Simulation summary

Task: estimate the r2SCAN result for La2ScTiO6 (P4/mmm) (at 1.5 GPa) (remark: doubtful).
Answer: magnetic moment per atom 0.09 μB/atom

Q: What does PBEsol give for Ag₂Li₃Cl₄Br (R3m)?
A: The effective mass of electrons is 0.50 m0.